Simulation summary

## B2MgPt3 (space group P6_222, #180)
RPBE results
carbon adsorption energy calculated with the RPBE functional: 2.29 eV

## BeCo8Ga3Ta3W (space group Pm-3m, #221)
r²SCAN results
magnetic moment: 0.50 μB per atom

## Al8N8Sn5 (space group P3m1, #156), (0001)-oriented surface
r²SCAN results
surface energy: 0.35 J/m2

## As2BaCu2Mg2P2Sr2 (space group P-3, #147)
HSE06 results
cell volume per atom: 23.5 Å3/atom

## Hf2N2O3Ti (space group Cmc2_1, #36), (001)-oriented surface
r²SCAN results
surface energy: 1.34 J/m2

## tetragonal Ba2Cu3O6Y (space group P4/mmm, #123)
r²SCAN+U results
modulus of rigidity: 47 GPa
elastic modulus: 123 GPa

## Mn5Si3 (space group P6_3/mcm, #193)
HSE06 results
remark: the magnetic order is undecided
maximum local magnetic moment: 3.72 μ_B
magnetic polarization J: 1.76 T
energy gain of the FM state over the most stable alternative spin configuration: 12 meV per magnetic atom

## IrLaNi4 (space group Cmmm, #65)
r²SCAN results
formation energy per atom: -0.32 eV per atom